InY₄Te₃ (Cmmm); r2SCAN+rVV10; shear modulus 32.2 GPa; Young's modulus 82.0 GPa; Poisson ratio 0.27; density 6.03 g/cm³; hydrostatic bulk modulus 59.9 GPa; universal anisotropy index 2.1
SrPd2Ga2 (I4/mmm); DFT-r2SCAN; shear modulus 18.6 GPa; Young's modulus 51.9 GPa; Poisson ratio 0.39; density 7.21 g/cm³; hydrostatic bulk modulus 81.0 GPa; universal anisotropy index 1.7
Cu₅Ca (P6/mmm); DFT-r2SCAN; shear modulus 43.0 GPa; Young's modulus 113 GPa; Poisson ratio 0.32; density 6.72 g/cm³; hydrostatic bulk modulus 103 GPa; universal anisotropy index 0.10
CuSe₂Cl (P2₁/c); r2SCAN+rVV10; shear modulus 12.2 GPa; Young's modulus 31.2 GPa; Poisson ratio 0.27; density 4.58 g/cm³; hydrostatic bulk modulus 21.2 GPa; universal anisotropy index 1.7
Ba₂MgB₂O₆ (R3̄m); DFT-r2SCAN; shear modulus 26.9 GPa; Young's modulus 73.9 GPa; Poisson ratio 0.37; density 5.05 g/cm³; hydrostatic bulk modulus 88.4 GPa; universal anisotropy index 12
AuBiSrTe₃ (P2₁/m); r2SCAN+rVV10; shear modulus 15.2 GPa; Young's modulus 40.1 GPa; Poisson ratio 0.32; density 7.58 g/cm³; hydrostatic bulk modulus 36.2 GPa; universal anisotropy index 2.4
GeMoO₄ (I4₁md); r2SCAN+U; shear modulus 111 GPa; Young's modulus 289 GPa; Poisson ratio 0.30; density 6.16 g/cm³; hydrostatic bulk modulus 243 GPa; universal anisotropy index 1.4
CrP2Se6 (R3); r2SCAN+rVV10; shear modulus 12.6 GPa; Young's modulus 31.9 GPa; Poisson ratio 0.27; density 4.47 g/cm³; hydrostatic bulk modulus 19.6 GPa; universal anisotropy index 2.3
ordered SrTe₀.₅S₀.₅ (R3̄m); r2SCAN+rVV10; shear modulus 28.5 GPa; Young's modulus 70.4 GPa; Poisson ratio 0.23; density 4.37 g/cm³; hydrostatic bulk modulus 44.0 GPa; universal anisotropy index 0.66
Zn₂Au₂Ba₃P₄ (P3̄m1); DFT-r2SCAN; shear modulus 36.3 GPa; Young's modulus 91.6 GPa; Poisson ratio 0.26; density 6.57 g/cm³; hydrostatic bulk modulus 63.6 GPa; universal anisotropy index 0.06
Zn₃AuY (Cmcm); DFT-r2SCAN; shear modulus 16.7 GPa; Young's modulus 47.4 GPa; Poisson ratio 0.42; density 8.63 g/cm³; hydrostatic bulk modulus 93.6 GPa; universal anisotropy index 12
Ba5Si2N6 (P212121); DFT-r2SCAN; shear modulus 26.0 GPa; Young's modulus 69.3 GPa; Poisson ratio 0.33; density 5.60 g/cm³; hydrostatic bulk modulus 67.2 GPa; universal anisotropy index 0.15
Zn₃ZrMg₂ (P4/mmm); DFT-r2SCAN; shear modulus 44.9 GPa; Young's modulus 112 GPa; Poisson ratio 0.24; density 5.31 g/cm³; hydrostatic bulk modulus 72.4 GPa; universal anisotropy index 1.6
Fe₂La₂Si₂C (C2/m); DFT-r2SCAN; shear modulus 51.0 GPa; Young's modulus 126 GPa; Poisson ratio 0.24; density 5.92 g/cm³; hydrostatic bulk modulus 76.9 GPa; universal anisotropy index 1.2
NbFe4Rh (F-43m); DFT-r2SCAN; shear modulus 86.6 GPa; Young's modulus 225 GPa; Poisson ratio 0.30; density 8.89 g/cm³; hydrostatic bulk modulus 188 GPa; universal anisotropy index 0.20
Ta₂S₃ (P2₁/m); DFT-r2SCAN; shear modulus 52.9 GPa; Young's modulus 134 GPa; Poisson ratio 0.27; density 8.53 g/cm³; hydrostatic bulk modulus 93.1 GPa; universal anisotropy index 0.49